An In atom (neighbours O at 2.12, 2.13, 2.14, 2.17 and 2.20 Å; nearest metal Zn at 3.12 Å; 5.33 Å from the defect) at an O vacancy (charge +1; the missing O was bonded to 1 Ga and 2 Zn; nearest metals Ga at 1.9 Å, Zn at 2.3 Å, Zn at 2.3 Å, Zn at 3.1 Å and In at 3.7 Å) in amorphous InGaZnO4 with a low mass density of 5.24 g cm⁻³ was studied in HSE06 on r2SCAN geometries (remark: not checked against measurements; a learned potential made the glass; this method's Ga and In couplings were 30 to 70% too small in two measured radicals; the isotropic part lacks core polarization; this form is never the stable one in HSE06), where its Fermi contact term for ¹¹⁵In equals 137 MHz, its smallest-magnitude eigenvalue of the In-115 hyperfine matrix equals 135 MHz, its intermediate-magnitude principal value of the ¹¹⁵In hyperfine tensor equals 136 MHz and its principal value of A(¹¹⁵In) with the largest magnitude equals 141 MHz.